formula & symmetry & case & method & remark & result \\
\hline
amorphous In-Ga mixed oxide with a molar In-to-Ga ratio of 1:2 & - & O atom (bonded to 2 In and 1 Ga; 3.93 Å from the defect) at interstitial H (charge +1; as a hydroxyl; nearest metals Ga at 2.3 Å, In at 2.7 Å, Ga at 3.1 Å, In at 3.3 Å and Ga at 3.3 Å) & r2SCAN meta-GGA & such values missed their lab check; a learned potential made the glass & C_Q (e²qQ/h) of ¹⁷O 4.78 MHz; quadrupole asymmetry parameter η 0.45 \\
BN & P6$_{3}$mc, hexagonal & wurtzite structure, in shear on (10-10) along [-12-10], other stresses relaxed & r2SCAN meta-GGA & this method missed its lab check & theoretical shear strength at the first true-stress peak 70.7 GPa; theoretical strength as a fraction of the shear modulus (τ$_{th}$/μ) 0.168 \\
hydroxylated hexagonal La$_{2}$O$_{3}$(0001) at a coverage of 10.0 OH per nm² & - & band of the antisymmetric La-O stretch of OH bonded to three La (mixed with the bend of OH bonded to three La; 2 modes per cell) at the reacting site after the step O-H* + MoO2Cl2 → O-MoO2Cl* + HCl, 1.2 nm² cell & r²SCAN+rVV10 & such values missed their lab check in r2SCAN+rVV10; one of several forms of this termination; the product may have lower forms; less sure, as it couples to atoms that were held & harmonic frequency ω of the band's lowest-frequency mode 381 cm-1; position of the band's highest-lying mode in the harmonic approximation 416 cm-1 \\
β-Si$_{3}$N$_{4}$(0001) covered with NH$_{2}$ (6.0 nm⁻²) and NH (6.0 nm⁻²) & - & band of the bend of NH bonded to two Si (the highest in wavenumber of 3 such; one mode per cell) at the reacting site after the step N-HfCl3* + NH3 → N-HfCl2(NH2)* + HCl (earlier: HfCl4 binds at N-H and loses Cl as HCl), 1.5 nm² cell & rev-vdW-DF2 & not checked against measurements; the product may have lower forms & out-of-plane IR intensity per cell 0.0 km/mol \\
B solute at the coincidence interface between Ru(0001) and Ti(0001) & - & one solute atom per 1.01 nm², matched at 16:13 surface cells, rotated by 13.9°, Ti strained by 2.2% and 2.2% & DFT (PBEsol) & the same calculation in r2SCAN missed its lab check; an idealized interface, with no sites tried inside the Ti; the conductor would break within itself first & Rice-Wang ΔW$_{sep}$ per solute, solute retained on the cleaved Ti surface (< 0 embrittling) 0.33 eV \\
amorphous InGaZnO$_{4}$ with a surface OH density of 6.9 nm⁻² & - & band of the antisymmetric C-H stretch of CH2 bonded to C and O (3 modes per cell) at the reacting site after the step O-H* + Si(OEt)4 → O-Si(OEt)3* + EtOH, 1.2 nm² cell & r²SCAN+rVV10 & not checked against measurements; one small patch, and a learned potential made the glass; the product may have lower forms & out-of-plane IR intensity per cell 12 km/mol \\
La$_{2}$Si$_{2}$O$_{7}$ with an amorphous structure & - & reaction Si-O + HF → Si-F + H-O of one molecule with one Si-O bond, mean over 2 typical bonds & r²SCAN+rVV10 & barely checked against measurements; a learned potential made the glass; probably about 0.2 eV too low, to judge by coupled cluster on molecules; the search is unsure in glasses with a metal; many such bonds gave no path; the molecule may have easier ways to react; at some sites the attacked bond doesn't fully break & TS energy (relative to the isolated molecule and bare glass) 0.55 eV \\
WC-type TaN & - & He in an interstitial position (He$_\text{i}$), in the lowest form on its migration path & DFT (PBEsol) & not checked against measurements & minimum principal component of the elastic dipole tensor (positive = expansive) 5.8 eV; median of the three elastic dipole tensor eigenvalues (positive when the crystal tends to expand) 11.9 eV; elastic dipole tensor, max. principal value (> 0 for expansion) 11.9 eV \\
clean InP(110) surface & - & reaction Bi (adatom) + P (top layer) → Bi (top layer) + P (adatom) (an adatom's exchange into the top layer), 1.47 nm² cell & RPBE//r²SCAN+rVV10 & not checked against measurements & activation energy 1.11 eV; reverse activation barrier with an intermediate as starting state 0.50 eV \\
gaseous Al(C13H25N2)(Me)2 (C13H25N2 has SMILES CC(=CC(C)=NC(C)(C)C)[N-]C(C)(C)C) & - & from the crystal with space group Fdd2, 2 formula units per primitive cell & rev-vdW-DF2 & - & dipole moment 2.72 D; d$_{avg}$(Al–N) 1.958 Å; d$_{avg}$(Al–C) 1.999 Å \\
OH-terminated α-Al$_{2}$O$_{3}$(0001) with 15.3 bridging OH nm⁻² & - & band of the O-H stretch of hydrogen-bonded OH bonded to two Al (one mode per cell) at the reacting site after the step O-H* + RuCp2 → O-Ru(C5H5)* + CpH, 1.4 nm² cell & rev-vdW-DF2 & the product may have lower forms & mean internuclear distance r of the bonds taking part in the stretch 0.973 Å \\
clean Pt(111) & - & ordered monolayer of the thiol C11H24OS (R-SH → RS* + ½ H2, R = 11-hydroxyundecyl) & r²SCAN+rVV10 on rev-vdW-DF2 geometries & this kind of calculation missed its lab check & surface coverage that minimizes the energy per molecule (out of 3.75, 4.28 and 5) 3.75 molecules/nm² \\